Computed values

At the HSE06 level, a W interstitial (W_i) in diamond cubic Si (Fd-3m) (charge +1, spin 1/2, about C3v symmetry, nucleus: Si with 4 Si at 2.34 to 2.38 Å and 1 W at 2.50 Å, 2.5 Å from the atom with the most spin) (remark: sensitive to the k-mesh; rough, as it's sensitive to the k-mesh; the isotropic part lacks core polarization) shows a weakest principal silicon-29 hyperfine coupling of 44.8 MHz, an intermediate-magnitude principal value of the ²⁹Si hyperfine tensor of 47.4 MHz and a largest-magnitude principal component of A(²⁹Si) of 47.4 MHz.